First-principles data

Task: estimate the LAK on r²SCAN geometries result for an O atom (bonded to 1 In, 1 Ga and 1 Zn at 1.83 to 2.07 Å) in a-InGaZnO (In:Ga:Zn = 1:2:1) (defect-free, quenched sample 1) (remark: such values missed their lab check; a learned potential made the glass).
Answer: ¹⁷O C_Q 4.09 MHz

Task: estimate the HSE06 on r²SCAN geometries result for an O atom (bonded to 2 In, 1 Ga and 1 Zn at 1.98 to 2.20 Å) in amorphous In-Ga-Zn oxide (In:Ga:Zn = 3:1:1) (defect-free, quenched sample 1) (remark: such values missed their lab check; a learned potential made the glass).
Answer: ¹⁷O C_Q -1.74 MHz

Task: estimate the r²SCAN with semicore states result for an O atom (bonded to 3 In and 1 Zn at 1.99 to 2.17 Å) in amorphous In-Ga-Zn oxide (In:Ga:Zn = 2:2:1) (defect-free, quenched sample 6) (remark: such values missed their lab check; a learned potential made the glass).
Answer: ¹⁷O C_Q 1.95 MHz

Q: What does LAK on r²SCAN geometries give for an O atom (bonded to 1 In, 1 Ga and 1 Zn; 2.92 Å from the defect) at interstitial H (charge -1; as a hydroxyl; nearest metals Zn at 2.3 Å, Ga at 2.3 Å, Ga at 2.5 Å, Ga at 2.6 Å and Zn at 2.9 Å) in amorphous InGaZnO4 (remark: such values missed their lab check; a learned potential made the glass; it may ionize in a larger cell; metals trap two of the electrons, and in HSE06 such forms are almost never as stable as charge +1)?
A: The ¹⁷O C_Q is 4.14 MHz.

Task: estimate the DFT-r2SCAN result for an O atom (of a hydroxyl; neighbours Zn at 2.05 Å (which has 4 O), In at 2.16 Å (6 O), In at 2.16 Å (6 O); H at 1.015 Å; 1.01 Å from the defect) at interstitial H (charge +1; as a hydroxyl; nearest metals Zn at 2.2 Å, Zn at 2.3 Å, In at 2.7 Å, In at 2.7 Å and In at 2.8 Å) in a-InGaZnO (In:Ga:Zn = 4:1:1) (remark: such values missed their lab check; a learned potential made the glass; includes a lasting rearrangement of the glass).
Answer: ¹⁷O C_Q -3.78 MHz and electric field gradient asymmetry parameter 0.27

Task: estimate the HSE06 on r²SCAN geometries result for an O atom (bonded to 1 In and 2 Ga; 3.96 Å from the defect) at interstitial H (charge -1; as a hydroxyl; nearest metals Ga at 2.3 Å, Ga at 2.6 Å, Ga at 2.7 Å, In at 2.8 Å and Ga at 3.1 Å) in amorphous indium-gallium oxide (1:2 In:Ga) (remark: such values missed their lab check; a learned potential made the glass; metals trap two of the electrons, and in HSE06 such forms are almost never as stable as charge +1; includes a lasting rearrangement of the glass).
Answer: ¹⁷O C_Q 5.38 MHz

Task: estimate the HSE06 on r²SCAN geometries result for an O atom (bonded to 2 Ga and 1 Zn; 2.80 Å from the defect) at an O vacancy (charge +2; the missing O was bonded to 3 Ga and 1 Zn; nearest metals Ga at 2.1 Å, Ga at 2.3 Å, Ga at 2.8 Å, Zn at 2.9 Å and Ga at 3.1 Å) in amorphous gallium-zinc oxide (5:1 Ga:Zn) (remark: such values missed their lab check; a learned potential made the glass; includes a lasting rearrangement of the glass).
Answer: ¹⁷O C_Q 5.49 MHz

Q: What does LAK on r²SCAN geometries give for an O atom (bonded to 3 In and 1 Zn at 1.96 to 2.41 Å) in amorphous indium-zinc oxide (2:1 In:Zn) (defect-free, quenched sample 1) (remark: such values missed their lab check; a learned potential made the glass)?
A: The ¹⁷O C_Q is 3.10 MHz.

Q: What does HSE06 on r²SCAN geometries give for an O atom (bonded to 1 In and 2 Ga at 1.78 to 2.05 Å) in amorphous In-Ga oxide (In:Ga = 1:1) (defect-free, quenched sample 1) (remark: such values missed their lab check; a learned potential made the glass)?
A: The ¹⁷O C_Q is -4.37 MHz.

Q: What does LAK on r²SCAN geometries give for an O atom (bonded to 1 In and 3 Zn; 3.11 Å from the defect) at an O vacancy holding one H (charge -1; as H on metal; the missing O was bonded to 1 In, 1 Ga and 2 Zn; nearest metals Zn at 2.0 Å, In at 2.1 Å, Zn at 2.3 Å, Ga at 2.4 Å and Zn at 2.9 Å) in a-InGaZnO (In:Ga:Zn = 5:1:6) (remark: such values missed their lab check; a learned potential made the glass; it may ionize in a larger cell; metals trap two of the electrons, and in HSE06 such forms are almost never as stable as charge +1)?
A: The ¹⁷O C_Q is 2.10 MHz.

Q: What does LAK on r²SCAN geometries give for an O atom (bonded to 2 In and 1 Zn; to 3 In and 1 Zn without the defect; 2.43 Å from the defect) at an O vacancy (charge +2; the missing O was bonded to 1 In, 1 Ga and 2 Zn; nearest metals Zn at 2.1 Å, In at 2.5 Å, Ga at 2.6 Å, Zn at 2.7 Å and Zn at 3.5 Å) in amorphous In-Ga-Zn oxide (In:Ga:Zn = 4:2:3) (remark: such values missed their lab check; a learned potential made the glass; includes a lasting rearrangement of the glass)?
A: The ¹⁷O C_Q is 5.66 MHz.

Q: What does r²SCAN with semicore states give for an O atom (bonded to 4 In at 2.14 to 2.23 Å) (the higher in coupling of 2 such) in a-In2O3 (defect-free, quenched sample 3) (remark: such values missed their lab check; a learned potential made the glass; the sign means little, as η is near 1)?
A: The ¹⁷O C_Q is 1.59 MHz.